Calculated properties

rMS-RPBEl gives AlB5P5As (#6) (+1% uniaxial strain along [010]) an energy relative to the unstrained cell of 1.053 meV/atom and a uniaxial stress, positive in tension of 2.741 GPa.
HSE06 predicts that LaAuSn (#186) (+1% biaxial strain in the (0001) plane) has an energy relative to the unstrained cell of 2.349 meV/atom and a mean in-plane stress, positive in tension of 1.478 GPa.
r2SCAN+D3(BJ) predicts that montroydite (HgO) (#62) (-1% biaxial strain in the (001) plane) has an energy relative to the unstrained cell of 0.875 meV/atom and a mean in-plane stress, positive in tension of -0.866 GPa.
r²SCAN predicts that CaGeO3 perovskite (Pnma) (-2.25% biaxial strain in the (100) plane, other dimensions held) has an energy relative to the unstrained cell of 16.94 meV/atom and a mean in-plane stress, positive in tension of -12.30 GPa.
SevenNet-l3i5 (machine-learned potential) predicts that 10H-ZnS (#186) (-0.8% biaxial strain in the (0001) plane) has an energy relative to the unstrained cell of 1.137 meV/atom and a mean in-plane stress, positive in tension of -1.139 GPa.
r²SCAN predicts that K2LiScI2Br4 (I4/m) (+1.5% biaxial strain in the (110) plane) has an energy relative to the unstrained cell of 1.421 meV/atom and a mean in-plane stress, positive in tension of 0.456 GPa.
rigid-ion Morse (force field) predicts that rock-salt BaO (Fm-3m) (+3% shear strain between [001] and [110]) has an energy relative to the unstrained cell of 1.001 meV/atom and a shear stress of 0.514 GPa.
r2SCAN+D3(BJ)+SOC predicts that Cd3HgSb4As4 (R3m) (+4.5% biaxial strain in the (0001) plane, other dimensions held) (remark: doubtful) has an energy relative to the unstrained cell of 28.94 meV/atom.
PET-OMAD-S (machine-learned potential) predicts that RbCdClBr2 (#11) (+1.5% biaxial strain in the (001) plane) has an energy relative to the unstrained cell of 0.834 meV/atom and a mean in-plane stress, positive in tension of 0.271 GPa.
r²SCAN gives NaGeO6I (#149) (-3% biaxial strain in the (0001) plane, other dimensions held) an energy relative to the unstrained cell of 26.27 meV/atom and a mean in-plane stress, positive in tension of -11.95 GPa.
r2SCAN+D3(BJ) gives Mg2Al2Te4Se (#164) (+0.5% uniaxial strain along [1-100]) an energy relative to the unstrained cell of 0.146 meV/atom and a uniaxial stress, positive in tension of 0.329 GPa.
PBEsol predicts that ordered In0.2Al0.8P0.6As0.4 (#44) (-3.6% biaxial strain in the (001) plane, other dimensions held) has an energy relative to the unstrained cell of 33.51 meV/atom and a mean in-plane stress, positive in tension of -7.209 GPa.
SOGGA gives SrCaY2Au4Zn4 (C2/m) (+2.4% biaxial strain in the (001) plane) an energy relative to the unstrained cell of 7.161 meV/atom and a mean in-plane stress, positive in tension of 2.326 GPa.
AM05 predicts that wurtzite InN (-1.6% uniaxial strain along [11-20]) has an energy relative to the unstrained cell of 1.881 meV/atom and a uniaxial stress, positive in tension of -2.424 GPa.
vdW-DF gives zinc blende MgSe (#216) (-1.5% biaxial strain in the (001) plane) an energy relative to the unstrained cell of 1.963 meV/atom and a mean in-plane stress, positive in tension of -0.756 GPa.
MS1 gives Mg3BN3 (#123) (+2.4% uniaxial strain along [110]) an energy relative to the unstrained cell of 2.262 meV/atom and a uniaxial stress, positive in tension of 2.950 GPa.